Calculated properties

Q: What does ωB97M-V/C-PCM//B3LYP-D4 give for the aqueous oxidation of the Ge-Ge bond of Ge(OGeH3)(GeH3)2-GeH3 (a cluster model of germanium under its native oxide) by HO2⁻ (3 extra explicit H2O, [etchant] = 1 M, multistep oxidation pathway) (remark: this method missed its lab check; ωB97M-V's barriers for Ge and SiGe are far above those from measured etch rates)?
A: The ΔG‡(25 °C, largest rise from reactants or any earlier minimum) is 70.9 kJ/mol and the log₁₀(k_TST/s⁻¹) per bond (25 °C, [etchant] = 1 M) is 0.4.

Q: What does RPBE at r²SCAN's lattice give for a pair made of substitutional C on the N site and H at an interstitial site in zinc-blende boron nitride (charge 0, Cs symmetry, local vibrational mode: the highest of 2, mainly a stretch of C-H)?
A: The harmonic wavenumber ν̃ is 3103 cm⁻¹.

Task: estimate the HSE06 result for Mg on Hf's site next to W on Hf's site in monoclinic HfO2 in P21/c (charge +1, spin 1/2, about C1 symmetry, nucleus: O with 1 Mg at 2.16 Å and 2 Hf at 2.17 to 2.24 Å, with the most spin) (remark: this charge is never the stable one).
Answer: p-projected spin magnetization within the atom's PAW sphere 0.692 electrons

Task: estimate the PBEsol result for the band of the bend of OH bonded to Si (mixed with the Si-O stretch of OH bonded to Si; motion of the slab's own bonds; the lower in wavenumber of 2 such; 2 modes per cell) at the reacting site after the step O-SiMe3* + AlCl3 → O-AlCl2* + SiMe3Cl (earlier: SiMe3(NMe2) binds at O-H and loses NMe2 as HNMe2) on α-cristobalite SiO2(101) slab bearing 4.9 single silanols (≡Si-OH) per square nanometer of surface (cell area 1.6 nm²) (remark: not checked against measurements; the product may have lower forms; rough, from few k-points).
Answer: sum of the two in-plane components of the infrared intensity per cell 86 km/mol

Task: estimate the binary-encounter-Bethe (BEB) theory on G0W0 levels//ωB97X-D3(BJ) result for gaseous Ga(MeCp) (name: (methylcyclopentadienyl)gallium) (remark: not checked against measurements).
Answer: Maxwell-averaged electron ionisation rate coefficient ⟨σv⟩ at Te = 2 eV 9.4e-16 m³/s, Maxwell-averaged electron ionisation rate coefficient ⟨σv⟩ at Te = 3 eV 5.9e-15 m³/s, Maxwell-averaged electron ionisation rate coefficient ⟨σv⟩ at Te = 5 eV 3.2e-14 m³/s and Maxwell-averaged electron ionisation rate coefficient ⟨σv⟩ at Te = 10 eV 1.4e-13 m³/s

Task: estimate the RPBE on r²SCAN geometries result for Mn diffusing by the vacancy mechanism in platinum dialuminide in Fm-3m (Al-site species + V_Al pair, chemical-potential range cut off by elemental precipitation or spontaneous vacancies, stability against other compounds not imposed) (remark: the same calculation in r2SCAN missed its lab check; diffusion in real samples may be far faster).
Answer: activation energy for diffusion including vacancy formation in the platinum-rich limit 1.69 eV and activation energy for diffusion including vacancy formation in the aluminum-rich limit 3.01 eV

Task: estimate the HSE06 on r²SCAN geometries result for an O atom (neighbours In at 2.03 Å (which has 5 O), In at 2.08 Å (4 O), In at 2.16 Å (6 O); 3.38 Å from the defect) at an O vacancy holding one H (charge 0; as H on metal; the missing O was bonded to 3 In; nearest metals In at 2.1 Å, In at 2.1 Å, In at 2.2 Å, In at 3.1 Å and Zn at 3.5 Å) in amorphous In-Zn oxide (In:Zn = 5:1) (remark: not checked against measurements; a learned potential made the glass; the structure isn't a minimum in HSE06; it may ionize in a larger cell; this form is never the stable one in HSE06).
Answer: A_iso(¹⁷O) -57.4 MHz, smallest-magnitude ¹⁷O A-tensor principal component -36.3 MHz, principal value of A(¹⁷O) with the second-largest magnitude -37.1 MHz and ¹⁷O HFC tensor principal value of greatest magnitude -98.7 MHz

Task: estimate the HSE06 result for Ir at an interstitial site in wurtzite gallium nitride (charge +2, spin 1/2, about Cs symmetry, nucleus: Ga with 4 N at 1.95 to 1.97 Å, 3.64 Å from the atom with the most spin) (remark: this charge is never the stable one; the isotropic part lacks core polarization).
Answer: gallium-69 hyperfine parameter along the principal axis of weakest coupling 7.01 MHz, intermediate-magnitude principal value of the ⁶⁹Ga hyperfine tensor 7.09 MHz and largest-magnitude principal value of the ⁶⁹Ga hyperfine tensor 8.37 MHz

Task: estimate the PBEsol on HSE06 geometries result for a pair made of an O substitutional and an O substitutional in cubic diamond (carbon) (charge state -1, total spin 1/2, point group approx. Cs).
Answer: total net spin on carbon atoms 0.87 electrons and total net spin on oxygen atoms 0.13 electrons

Task: estimate the r²SCAN result for an O atom (bonded to 3 Ga; 2.99 Å from the defect) at interstitial H (charge -1; as a hydroxyl; nearest metals Ga at 2.5 Å, Ga at 2.6 Å, Ga at 3.1 Å, Ga at 3.1 Å and Ga at 3.2 Å) in amorphous Ga2O3 (remark: not checked against measurements; a learned potential made the glass; metals trap two of the electrons; includes a lasting rearrangement of the glass; without the cell's charged background, about 0.2 eV higher per unit of positive charge; with the core hole its sign may differ).
Answer: initial-state O 1s core-level binding energy shift relative to the O average in the defect-free film -0.27 eV and initial-state O 1s core-level binding energy shift relative to the same atom in the defect-free structure -0.05 eV

Q: What does ωB97M-V//ωB97X-D3(BJ) give for the homogeneous gas reaction Si(CH3)4 + SiCl2 → CH3Si(CH3)2SiCl2CH3 (bond insertion)?
A: The Eckart κ(T) for the highest transition state at T = 100 °C is 1.1, the Eckart κ(T) for the highest transition state at T = 200 °C is 1.1, the Eckart κ(T) for the highest transition state at T = 300 °C is 1 and the Eckart κ(T) for the highest transition state at T = 400 °C is 1.

Q: What does TASK on r²SCAN geometries give for sulfur-doped P6₃mc InN with 1.39% substitution on the nitrogen sublattice (4.5×10²⁰ dopant atoms/cm³) (periodic charge-neutral doping, pristine r2SCAN lattice constants, SOC not included) (remark: not checked against measurements)?
A: The number of free electrons per dopant atom is 1.

Task: estimate the r²SCAN result for polar orthorhombic (Pca21) HfO2 with V on 12.5% of the cation sites and N on 6.25% of the anion sites (stress-free, one quasi-random Hf28V4O60N4 cell, single domain, axis 1 the long one and 3 along the polarization as counted from fluorite) (remark: not checked against measurements).
Answer: elastic tensor component C44 81 GPa, elastic tensor component C55 42 GPa and elastic tensor component C66 90 GPa

Q: What does PBEsol give for polar Pca2₁ HfO2 with cation-site fractions of 3.12% Sc and 3.12% P (zero stress, one Hf30ScPO64 SQS supercell, best unconstrained minimum-energy path found for switching 32 f.u.) (remark: not checked against measurements)?
A: The ΔEsw (switching barrier) is 40.7 meV per formula unit.

Task: estimate the ωB97X-D3(BJ) result for gaseous SnH2(CO)⁻ (doublet, in loosely held pieces, anion of: carbonyldihydridotin).
Answer: smallest Sn–H separation 1.796 Å and interatomic distance d(Sn-C) 3.963 Å

Q: What does r²SCAN give for cation–anion codoped Pca2₁ Hf0.5Zr0.5O2 (La on 6.25% of cation sites, H on 3.12% of anion sites) (stress-free, one Hf15Zr15La2O62H2 SQS, monodomain, 1 = long axis, 3 = polarization direction with fluorite as the nonpolar reference) (remark: not checked against measurements)?
A: The elastic tensor component C11 is 338 GPa, the elastic tensor component C22 is 372 GPa, the elastic tensor component C33 is 367 GPa, the elastic tensor component C23 is 125 GPa, the elastic tensor component C13 is 101 GPa and the elastic tensor component C12 is 133 GPa.

Q: What does r²SCAN give for an In atom (bonded to 5 O; 3.23 Å from the defect) at an O vacancy (charge +2; the missing O was bonded to 1 In, 1 Ga and 1 Zn; nearest metals Zn at 2.3 Å, In at 2.4 Å, Ga at 2.6 Å, In at 3.0 Å and In at 3.2 Å) in a-In–Ga–Zn–O with cation ratio In:Ga:Zn = 2:3:1 (remark: such values missed their lab check, which had only other elements; a learned potential made the glass; includes a lasting rearrangement of the glass)?
A: The ¹¹⁵In quadrupole coupling C_Q (eQV_zz/h) is 190 MHz and the asymmetry ηQ of the quadrupole coupling tensor is 0.85.

Q: What does PBE0-D3(BJ)/SMD//B3LYP-D4 give for Si–Si bond scission by OH⁻ in water for the silicon model cluster Si(SiH3)3–SiH3 (with 3 extra explicit water molecules and 1 M etchant, via an associative route) (remark: this method missed its lab check)?
A: The ΔG of the reactant complex vs. separated reactants (25 °C) is 35.6 kJ/mol, the ΔG_TS1 relative to the sum of the isolated reactants (Si–O bond making, T = 25 °C) is 57.0 kJ/mol, the Gibbs free energy of the first intermediate (adduct) relative to the separated reactants at 25 °C is 49.7 kJ/mol, the second-intermediate free energy referenced to the free reactants (bond broken, entering group bonded to the centre, 25 °C) is 48.2 kJ/mol, the ΔG(separated reactants → H-transfer TS3) at 25 °C is 63.3 kJ/mol and the Gibbs free energy change from the separated reactants to the product complex at 25 °C is -31.4 kJ/mol.

Task: estimate the r²SCAN-D4//ωB97X-D3(BJ) result for the gas-phase dissociative electron attachment e⁻ + SeMe(tBu) → Se(tBu) + CH3⁻ (remark: not checked against measurements).
Answer: thermodynamic threshold (T = 0 K) 2.60 eV

Q: What does rev-vdW-DF2 give for I/CoSi2(111) (adatom, Si-terminated surface, preadsorbed CH2CHCH2 at 6.3 nm⁻²) (surface cell area 1.12 nm²) (remark: this method missed its lab check on clean surfaces; the surface itself rearranges; the layer rearranges into a higher form than its reference, and a lower one may exist; the search may have missed a lower arrangement of the layer)?
A: The adsorbate binding energy (negative = attractive) is -1.67 eV and the shift in adsorption energy vs. the clean surface (positive if weaker) is 0.85 eV.

Task: estimate the HSE06 result for a pair made of substitutional O on the N site and a Si antisite on the N site in beta-silicon nitride in P63/m (charge -1, spin 1/2, on the N site with 3 Si at a mean 1.74 Å and the N site with 3 Si at a mean 1.74 Å, about C1 symmetry, nucleus: N with 3 Si at 1.72 to 1.78 Å, 1.78 Å from the atom with the most spin).
Answer: nitrogen-14 hyperfine interaction tensor eigenvalue closest to zero 13.3 MHz, principal component of A(¹⁴N) with the second-largest magnitude 13.4 MHz, A(¹⁴N) principal value (largest in magnitude) 18.7 MHz and core spin-polarisation contribution to the ¹⁴N Fermi contact term -1.37 MHz

Task: estimate the PBEsol result for a single Sb atom adsorbed at a close-packed step of Ta(110).
Answer: step attachment energy at the ascending step edge, relative to the terrace (negative if bound to the step) -0.780 eV

Q: What does r²SCAN with HSE06 band edges give for substitutional F on the Sb site in Al8SbAs7 in F-43m (chemically ordered alloy) (remark: such peaks were too low in GaN)?
A: The PL peak position for radiative electron capture by the +2 charge state is 0.55 eV.

Q: What does r²SCAN give for P substituting for Al at the coincidence interface of Al-terminated θ-CuAl2(001) with Ti(0001) (substitution at the most open Al site, coverage one solute per 1.08 nm², 3:15 surface-cell coincidence, twist 15°, Ti strained 0.1%/-3.6%) (remark: not checked against measurements; an idealized interface, with no sites tried inside the Ti; the partner has distorted; may depend strongly on the coverage; the host has moments that may be an artifact; the interface was relaxed in a higher electronic state; the solute relaxes over 1 Å off that site)?
A: The energy of the segregated solute minus that of the solute on a substitutional site in bulk CuAl2 is -1.44 eV.